Simulation summary

crystal, space group, lab value, functional, remark, result
Mo, Im-3m, "C44 107 GPa (bcc (A2)), Poisson's ratio 0.32 (bcc, 298 K), longitudinal speed of sound 6.37 km/s (bcc, at 2.25 MHz), transverse speed of sound 3.4 km/s (293 K), Debye temperature 460 K (bcc)", r²SCAN, -, elastic constant C44 102.7 GPa; VRH Poisson's ratio 0.302; longitudinal sound speed in the polycrystalline material 6.550 km/s; isotropic aggregate VS 3.487 km/s; Debye temperature (elastic) 463.7 K
Cd2CrO4, "I4/mmm, No. 139", -, PET-OMat-S (machine-learned potential), -, elastic constant C44 58.83 GPa; VRH Poisson's ratio 0.358; longitudinal sound speed in the polycrystalline material 5.641 km/s; isotropic aggregate VS 2.653 km/s; Debye temperature (elastic) 387.4 K
Rb2BaMgP2O8, P-3m1, -, SevenNet-0+D3(BJ) (machine-learned potential), -, elastic constant C44 25.14 GPa; VRH Poisson's ratio 0.297; longitudinal sound speed in the polycrystalline material 5.241 km/s; isotropic aggregate VS 2.815 km/s; Debye temperature (elastic) 387.8 K
MoPb2, P6222, -, GGA-PBE, -, elastic constant C44 39.74 GPa; VRH Poisson's ratio 0.314; longitudinal sound speed in the polycrystalline material 3.332 km/s; isotropic aggregate VS 1.735 km/s; Debye temperature (elastic) 204.1 K
O3-type NaCrS2, R-3m, -, MACE-MPA-0 (machine-learned potential), -, elastic constant C44 26.60 GPa; VRH Poisson's ratio 0.271; longitudinal sound speed in the polycrystalline material 5.952 km/s; isotropic aggregate VS 3.335 km/s; Debye temperature (elastic) 419.8 K
BiCuO4Sm, "I4mm, No. 107", -, MACE-MPA-0 (machine-learned potential), -, elastic constant C44 33.68 GPa; VRH Poisson's ratio 0.292; longitudinal sound speed in the polycrystalline material 4.430 km/s; isotropic aggregate VS 2.401 km/s; Debye temperature (elastic) 331.0 K
ordered InP0.5Sb0.5, "P3m1, No. 156", -, GGA-PBE, doubtful, elastic constant C44 18.76 GPa; VRH Poisson's ratio 0.289; empirically estimated Vickers hardness 3.310 GPa; longitudinal sound speed in the polycrystalline material 3.814 km/s; isotropic aggregate VS 2.079 km/s; Debye temperature (elastic) 219.1 K
Mg2Zn3O5, R3m, -, rigid-ion Morse (force field), -, elastic constant C44 29.93 GPa
VAl3O6, R3, -, PET-OMat-S+D3(BJ) (machine-learned potential), -, elastic constant C44 113.7 GPa
C2HfSi, "R3m, No. 160", -, PET-MAD-S 1.6 (machine-learned potential), -, elastic constant C44 31.80 GPa; VRH Poisson's ratio 0.325; longitudinal sound speed in the polycrystalline material 5.748 km/s; isotropic aggregate VS 2.928 km/s; Debye temperature (elastic) 414.4 K
C2SiTa2Ti, "P-3m1, No. 164", -, MACE-MPA-0 (machine-learned potential), -, elastic constant C44 36.99 GPa; VRH Poisson's ratio 0.350; longitudinal sound speed in the polycrystalline material 5.156 km/s; isotropic aggregate VS 2.478 km/s; Debye temperature (elastic) 355.5 K
InSc3O6, R-3, -, MACE-MPA-0 (machine-learned potential), -, elastic constant C44 77.29 GPa; VRH Poisson's ratio 0.300; longitudinal sound speed in the polycrystalline material 7.543 km/s; isotropic aggregate VS 4.031 km/s; Debye temperature (elastic) 580.5 K